Calculated properties

crystal; symmetry; system; functional; remark; result
CaTiSb2; R-3m; Hf substituting for Ti, 14.3% Hf; GGA-PBEsol; -; DOS within ~0.4 eV of EF 0.465 states/eV per atom
Hf₄AlC₂Se; P6̄m2; -; GGA-PBEsol; -; DOS within ~0.4 eV of EF 0.245 states/eV per atom
Ir₁₆NiPt; C2/m; -; HSE; -; calculated energy band gap 0.00 eV
YPd₂ZnGa₂; P3̄m1; (112̄0)-oriented surface, 8.5 Å thick; r²SCAN; -; surface formation energy 1.34 J/m²
Cd3HgZn2Te6; P1; Br substituting for Te (site 6 of 6), 1 in 18; r²SCAN; -; "lattice parameter a 4.506 Å; lattice parameter b 9.120 Å; c lattice constant 10.20 Å; avg. dopant–NN distance (4 neighbors) 2.997 Å; ΔV_atom/V_atom 0.806 %"
RaAg₂SnS₄; I222; -; GGA-PBEsol; -; conduction-band effective mass 0.30 m₀
Ba₂NiF₆; -; (0001) slab, around 9 Å in thickness, indices relative to the ordered structure's axes; TASK; -; net magnetic moment μ 0.22 μ_B/atom
Sr₄Cu₄Si₃Ge₅; Cm; -; HSE; doubtful: it includes the strain energy of another functional's geometry; enthalpy of formation -0.37 eV per atom
SrNiSi2; -; (11-20) film, about 10 Å thick (on the ordered crystal's own axes), with Pd for the outermost Ni; GGA-PBEsol; doubtful; DOS within ~0.2 eV of EF 0.402 states/eV per atom
GeSiO4; Cmmm; (010) surface, 15.3 Å film; HSEsol; -; calculated minimum direct band gap 4.391 eV
Ti₃Si₅C₈; P3m1; -; BLYP; -; "calculated largest energy gap near the Fermi level 0.734 eV; calculated HOMO-LUMO gap 0.734 eV"
TiTa₂Nb₃C₃; R3; -; r²SCAN; -; DOS within ~0.4 eV of EF 0.509 states/eV per atom
δ′-NbN; P63/mmc; Pt substituting for Nb, 1 in 18; HSE; -; DOS within ~0.4 eV of EF 0.129 states/eV per atom
Sr₂YCu₃O₆; P4/mmm; (101)-oriented surface, 3.6 Å thick; r2SCAN+D3(BJ)-ATM; doubtful: it includes the strain energy of another functional's geometry; surface formation energy 1.12 J/m²
half-Heusler MgCuSb; -; point defect Sbᵢ⁰, 24-atom host supercell; GGA-PBEsol; doubtful: a label or description may not fit the structure that was computed; DOS within ~0.4 eV of EF 0.264 states/eV per atom
Ag₂CuZn₃; Cmmm; (010)-oriented surface, 19.0 Å thick; HSE; -; vacuum work function 4.59 eV